Computed values

thermal atomic layer deposition of Ir by sequential exposure of Ir(111) to (η⁵-C₅H₅)Ir(η⁴-C₄H₆) and H2, doses: 10 Pa for 2 s then 100 Pa for 10 s, with 5 s purges
functional: a mean-field microkinetic model on r2SCAN+rVV10//rev-vdW-DF2 (worse than guessing on published processes)
remark: this model missed its lab check; the model has no sink for the precursor's carbon, so any that stays limits growth; no growth of Ir; that may be false, as this functional puts deposition too far uphill
net Ir gain per ALD cycle at a substrate temperature of 100 °C: 0.00 atoms/nm²

thermal ALD of IrSi on Si-terminated IrSi(011) (axes b < a < c) from Ir(EtCp)(cod), then SiCl4, then H2, doses: 10 Pa for 2 s then 100 Pa for 10 s then 100 Pa for 10 s, with 5 s purges, cod: 1,5-cyclooctadiene
functional: a mean-field microkinetic model on RPBE//rev-vdW-DF2 (worse than guessing on published processes)
remark: this model missed its lab check; growth from the precursor alone may be false; the model has no sink for the precursor's carbon, so any that stays limits growth; no growth of IrSi; that may be false, as this functional puts deposition too far uphill
net Ir gain per ALD cycle at a substrate temperature of 100 °C: 0.00 atoms/nm²
net Si gain per ALD cycle at a substrate temperature of 100 °C: 0.00 atoms/nm²
net Ir gain per ALD cycle at a substrate temperature of 200 °C: 0.00 atoms/nm²
net Si gain per ALD cycle at a substrate temperature of 200 °C: 0.00 atoms/nm²
net Ir gain per ALD cycle at a substrate temperature of 300 °C: 0.00 atoms/nm²
net Si gain per ALD cycle at a substrate temperature of 300 °C: 0.00 atoms/nm²